perovskite (SrZrO3)_8 containing 1 Zr-site In and 1 O-site F (lowest arrangement found, stress-free, space group P1) was studied in r2SCAN+rVV10 (remark: not checked against measurements), where its largest displacement of O from its ideal site equals 0.58 Å and its largest displacement of F from its ideal site equals 0.55 Å.
Within PBEsol on HSE06 geometries, Ir_i in low quartz (silicon dioxide) (charge 0, spin 1/2, about C1 symmetry, nucleus: O with 2 Si at 1.61 to 1.63 Å, 2.71 Å from the atom with the most spin) is found to have an isotropic ¹⁷O hyperfine coupling a of -47.9 MHz, an axial ¹⁷O hyperfine coupling b (A∥ = a + 2b) of -6.56 MHz, a quadrupole coupling eQVzz/h of ¹⁷O of -4.94 MHz and a net spin on the atom (in its Voronoi cell) of 0.059 electrons.
Within r2SCAN+rVV10, the band of the skeletal bend at Ru bonded to six C and N (mixed with the skeletal bend at C bonded to O and Ru; skeletal bend at CH bonded to two C and Ru; one mode per cell) at the reacting site after the step Ru(chd)(CO)3 → Ru(chd)(CO)2* + CO (chd = 1,3-cyclohexadiene) on β-Si3N4(0001) with 6.0 NH2/nm² and 6.0 NH/nm² (1.5 nm² cell) (remark: the product may have lower forms; less sure, as it couples to atoms that were held) is found to have a share of the named motion in the band of 30 %.
Within BEEF-vdW on rev-vdW-DF2 geometries, an ordered monolayer of the thiol C8H18S (R-SH → RS* + ½ H2, R = octyl) on pristine (0001) facet of Re (3.81 molecules per nm², 1 per cell) (remark: not checked against measurements) is found to have a reaction energy per molecule (from the uncoated surface and the gas, negative if favourable) of -2.22 eV and a work function of the uncoated surface of 5.24 eV.
Within transition-state theory with Eckart tunneling on ωB97M-V//ωB97X-D3(BJ), the gas-phase protolysis MoH2(EtCp)2 + HI → MoH2(EtCp)I + EtCpH (EtCpH: 1-ethylcyclopentadiene) (remark: this method missed its lab check on rates) is found to have a log10 of the rate constant in cm³ molecule⁻¹ s⁻¹ (100 °C, high-pressure limit) of -39.6, a log10 of the rate constant in cm³ molecule⁻¹ s⁻¹ (200 °C, high-pressure limit) of -34.1, a log10 of the rate constant in cm³ molecule⁻¹ s⁻¹ (300 °C, high-pressure limit) of -30.5 and a log10 of the rate constant in cm³ molecule⁻¹ s⁻¹ (400 °C, high-pressure limit) of -28.0.
Ir_Sn in rutile stannic oxide (charge +2, spin 1/2, about D2h symmetry, nucleus: O with 1 Ir at 1.95 Å and 2 Sn at 2.11 to 2.16 Å, 1.95 Å from the atom with the most spin, mean of 4 alike) was studied in r2SCAN on HSE06 geometries, where its quadrupole coupling eQVzz/h of ¹⁷O equals -4.75 MHz and its net spin on the atom (in its Voronoi cell) equals 0.095 electrons.
an intermediate in the gas-phase oxidative addition of N2H4 to CoCl2 to give Co(NH2)2Cl2 (quartet, with both the old and the new bonds) was studied in ωB97X-D3(BJ), where its entropy at 298 K and 1 bar relative to the separated reactants equals -137.5 J/(mol K), its total Hirshfeld charge on the first reactant's atoms equals -0.36 e and its net spin population on the first reactant's atoms equals 2.87.
The band of the Hf-O stretch of O bonded to Hf and Si (mixed with the antisymmetric Hf-O stretch of O bonded to three Hf and Si; one mode per cell) at the reacting site after the step O-H* + SiCl4 → O-SiCl3* + HCl on hydroxylated monoclinic HfO2(-111), with 2.3 terminal OH and 2.3 bridging OH per nm² (1.3 nm² cell) was studied in rev-vdW-DF2 (remark: not checked against measurements; the product may have lower forms), where its infrared intensity (per cell, field normal to the surface) equals 35 km/mol.
tetragonal (P42/nmc) Hf0.5Zr0.5O2 with N on 3.12% of the anion sites and F on 3.12% of the anion sites (stress-free, one quasi-random Hf16Zr16O60N2F2 cell) was studied in r2SCAN+rVV10 (remark: the tetragonal cell is distorted, and is tetragonal only on average), where its mean Born effective charge of Hf equals 5.23 e, its mean Born effective charge of Zr equals 5.34 e, its mean Born effective charge of O equals -2.66 e, its mean Born effective charge of F equals -1.60 e and its mean Born effective charge of N equals -3.20 e.
anatase TiO2 with 2 In for Ti and 1 Mo for Ti in 16 formula units (lowest arrangement found, stress-free, space group C2) was studied in DFT (PBEsol) (remark: not checked against measurements), where its lowest zone-center optical phonon (48-atom cell, no LO-TO splitting) equals 49 cm-1 and its highest zone-center optical phonon (48-atom cell, no LO-TO splitting) equals 846 cm-1.
Within DFT (r2SCAN), an O atom (bonded to 1 In, 1 Ga and 2 Zn; 2.69 Å from the defect) at an O vacancy with one H 3.9 Å away (charge -1; as H on metal; the missing O was bonded to 2 In and 1 Ga; the metals nearest to the vacant site are In at 1.6 Å, In at 2.0 Å, In at 2.9 Å, In at 3.5 Å and Ga at 3.5 Å) in amorphous InGaZnO4 with a low mass density of 5.24 g cm⁻³ (remark: such values missed their lab check; a learned potential made the glass; metals trap two of the electrons, and in HSE06 such forms are almost never as stable as charge +1) is found to have a quadrupole coupling C_Q of ¹⁷O of -1.49 MHz and a field-gradient asymmetry η of 0.28.
Within r2SCAN ΔSCF on r2SCAN+rVV10 geometries, a surface O atom (bonded to Zn, and to C of the adsorbate; accepting an H bond from O; 0.6 Å above the adsorbate-free surface's top heavy atom) beside intact adsorbed CO2 on hydroxylated wurtzite ZnO(0001), with 5.6 bridging OH per nm² (coverage 0.92 per nm²) (remark: the slab has an unscreened polarization field; a bond of the surface opens) is found to have a final-state (screening) part of the O 1s shift (relative to the substrate's own line) of 1.16 eV.